Relaxed structures from a DFT study of the aqueous cleavage of the Si-O bond of SiF3-OSi(OH)3 (a cluster model of SiO2) by HF; no further explicit waters

They can include metastable forms and fragments. Learned potentials proposed many of the starting structures.

The reactants' complex (4 F, 4 H, 4 O and 2 Si atoms, singlet), relaxed in B3LYP-D4 in a continuum of water:
14
pbc="F F F"
O -0.322 -1.918 1.569
Si -0.378 -1.147 0.148
O -1.69 -0.168 -0.021
O -0.312 -2.337 -0.945
O 0.857 -0.095 -0.018
Si 1.788 1.161 -0.227
F 1.688 2.184 0.975
F 3.306 0.723 -0.333
F 1.444 1.947 -1.557
F -1.457 2.344 -0.07
H -0.365 -1.419 2.399
H -2.591 -0.528 0.024
H -0.358 -2.136 -1.892
H -1.61 1.389 -0.052

The products' complex (4 F, 4 H, 4 O and 2 Si atoms, singlet), relaxed in B3LYP-D4 in a continuum of water:
14
pbc="F F F"
O 0.515 -1.005 2.096
Si 1.089 -0.549 0.639
O 2.387 -1.522 0.47
O 1.418 1.044 0.522
O -0.006 -0.738 -0.577
Si -1.887 0.938 -1.106
F -1.758 1.01 0.463
F -0.655 1.512 -1.9
F -2.42 -0.442 -1.651
F -3.061 1.959 -1.434
H -0.292 -0.588 2.433
H 2.944 -1.433 -0.318
H -0.281 -1.638 -0.81
H 2.008 1.453 1.173

An intermediate (4 F, 4 H, 4 O and 2 Si atoms, singlet), relaxed in B3LYP-D4 in a continuum of water:
14
pbc="F F F"
O -0.572 -1.429 1.756
Si -0.891 -0.872 0.273
O -1.356 -2.084 -0.69
O -1.871 0.41 0.392
O 0.513 -0.342 -0.516
Si 1.46 1.382 -0.372
F 2.7 0.543 -0.948
F 1.03 1.304 1.172
F 0.379 1.947 -1.41
F 2.293 2.777 -0.22
H -0.407 -0.818 2.491
H -2.05 -2.706 -0.424
H -2.183 0.872 -0.401
H 0.955 -0.984 -1.104
